Compound, Symmetry, Case, Functional, Remark, Result
orthorhombic SrMgO₂ (strontium magnesium oxide), "Pnma, orthorhombic", -, PBE+D4, doubtful: it includes the strain energy of another functional's geometry, formation energy per atom -2.74 eV/atom
trigonal TiBaCO, "P3m1, trigonal", -, PW91, doubtful, average electron effective mass 1.52 m₀
cubic Li₃SrGaTe₄ (lithium strontium gallium telluride), "P4̄3m, cubic", -, PBE, -, average volume per atom 32.1 Å3/atom
trigonal ReW₂O₉ (rhenium tungsten oxide), "P3̄m1, trigonal", "-3% uniaxial strain along [11-20], other dimensions held", PBE, -, "near-Fermi-level density of states (DOS, window half-width ≈ 0.4 eV) 0.136 states/eV per atom; strain energy 16.44 meV atom⁻¹; σ_uniaxial (tensile > 0) -12.92 GPa"
ScHfFe4, F-43m, "+3% biaxial strain in the (110) plane, other dimensions held", PBEsol, -, net spin moment 1.02 Bohr magnetons per atom
monoclinic Al₂AsSb, "Cm, monoclinic", -0.8% biaxial strain in the (100) plane, PET-OMat-S (machine-learned potential), -, average volume per atom 26.4 Å3/atom
rhombohedral PbSi₄C₅, "R3m, rhombohedral", -, PBE+D3, doubtful: the gap is so narrow that the bands may be inverted, average electron effective mass 0.30 m₀
MnReS4, P-1, "-2.25% uniaxial strain along [001], other dimensions held", PBE, -, calculated band-gap energy 0.69 eV